We ran DFT (r2SCAN) on H_i point defect near the interface of a-HfO₂ on a-SiO₂ (4.0 Å into the amorphous SiO2 from interface 2, bonded to 1 O at charge +1, bonded to 1 Si at charge -1) (remark: one site in one model; a metastable level in HSE06; its depth differs with its charge; the same calculation in HSE06 missed its lab check) and found that its trap energy ET − EV for the +1/0 transition, with respect to the a-HfO₂ valence band is 3.85 eV.

We ran DFT (r2SCAN) on H_i point defect near the interface of a-HfO₂ on a-Al₂O₃ (0.3 Å into the amorphous Al2O3 from interface 2, bonded to 1 O at charge +1, bonded to 2 Hf at charge -1) (remark: one site in one model; not converged with the cell's size; its depth differs with its charge; the same calculation in HSE06 missed its lab check) and found that its trap energy ET − EV for the +1/-1 transition, with respect to the a-HfO₂ valence band is 2.46 eV.